[r2SCAN on HSE06 geometries] baddeleyite-type hafnium dioxide, Lu_Hf–Ti_Hf complex, q = +2, S = 3/2, approximately C1 symmetry: integrated spin density summed over all Hf sites = -0.10 electrons, integrated spin density summed over all Lu sites = 0.01 electrons, integrated spin density summed over all O sites = 3.14 electrons, integrated spin density summed over all Ti sites = -0.06 electrons